DFT results

Q: What does HSE06 give for CsRbH₄N₂ (Pm) (-3% (001) biaxial strain)?
A: The calculated minimum direct energy gap is 3.368 eV.

Q: What does LDA give for Ag₂ScPd₂ (C2/m)?
A: The near-Fermi-level density of states (DOS, window half-width ≈ 0.2 eV) is 0.511 states/eV per atom.

Q: What does PBEsol give for SrCu₂SiS₄ (I-42m) (+2.4% (001) biaxial strain) (remark: doubtful)?
A: The ⟨ε_∞⟩ is 7.570 and the orientationally averaged refractive index in the long-wavelength limit is 2.751.

Q: What does SCAN+rVV10 give for Nb₂Pt₃ (I4/mmm)?
A: The mean atomic volume is 16.1 Å^3/atom.

Q: What does PBEsol give for LaPtIn₃ (I4mm) (-1% (001) biaxial strain)?
A: The near-Fermi-level density of states (DOS, window half-width ≈ 0.2 eV) is 0.467 states/eV per atom.

Q: What does PBEsol give for MgHg₃SeSTe₂ (Pm) (remark: without LO-TO splitting)?
A: The maximum zone-center phonon frequency (no LO-TO splitting) is 301 cm^-1.

Task: estimate the PBEsol result for Zn₄SSeTe₂ (I-42m) (remark: doubtful).
Answer: ⟨ε_∞⟩ 8.115, lattice thermal conductivity at 300 K, averaged over x, y and z 10.47 W/mK, lattice thermal conductivity κ_⊥ (normal to c) at 300 K 10.88 W/mK, c-axis lattice thermal conductivity at 300 K 9.642 W/mK, mean phonon thermal conductivity κ_ph at 300 K, excluding phonon-isotope scattering 10.84 W/mK and orientationally averaged refractive index in the long-wavelength limit 2.849

Q: What does LDA give for CuAl2AsTe2 (I-4m2)?
A: The elastic tensor component C13 is 54.40 GPa, the elastic tensor component C33 is 93.93 GPa, the elastic tensor component C44 is 38.97 GPa, the Voigt-Reuss-Hill Poisson ratio ν_VRH is 0.307, the v_L (polycrystal) is 4.672 km s⁻¹ and the transverse elastic wave velocity in the polycrystal is 2.464 km s⁻¹.